When a Si atom (bonded to 2 Si at 2.35 Å and 1 Ge at 2.55 Å; 2.0 Å from the defect's centre; 7.9 Å into the Si0.75Ge0.25 from the interface) at a Si vacancy (charge 0; 8.9 Å into the Si0.75Ge0.25 from the interface) in a stack of SiO$_{2}$/strained-Si$_{0.75}$Ge$_{0.25}$(001) (in-plane lattice constant of Si) is calculated with PBEsol ΔSCF on HSE06 geometries (remark: atoms' shifts narrowly missed their lab check; one small model of the interface; the alloy is an ordered stand-in; the frozen core made Si's shifts 12% too large in test molecules; not converged with the cell's size), the Si 2p core-level shift relative to the same atom in the defect-free structure is -0.11 eV and the initial-state component of the Si 2p CLS vs. the same atom in the defect-free cell is 0.34 eV.
We ran r²SCAN ΔSCF on a complex of an arsenic dopant on a silicon site and a silicon-on-carbon antisite (As$_\text{Si}$–Si$_\text{C}$) in 4H-SiC (space group #186) (4H polytype, charge -1, on the C site with 4 Si at 1.88 to 1.90 Å and the Si site with 4 C at 1.88 to 1.89 Å, atom: Si with 3 Si at 2.17 to 2.19 Å and 1 As at 2.23 Å, part of the defect) (remark: such values missed their lab check; the frozen core may make Si's shifts 10 to 20% too large) and found that its Si 2p XPS chemical shift vs. the mean of all silicon sites in the defect-free crystal is -2.85 eV, its Si 2p initial-state CLS vs. site-averaged Si in the defect-free host is -2.41 eV and its screening contribution to the Si 2p binding-energy shift vs. the silicon site average in the pristine crystal is -0.44 eV.